With MS-B86bl, we obtain for Ga substituting for Zn in SrZn2O3 (Immm) (1 in 18) (remark: doubtful: it includes the strain energy of another functional's geometry) a substitution energy of 0.01 eV.
With r2SCAN+SOC, we obtain for Ga substituting for In (site 7 of 7) in In7P2As4Sb (Cm) (1 in 21) (remark: doubtful: it includes the strain energy of another functional's geometry) a substitution energy of 0.01 eV.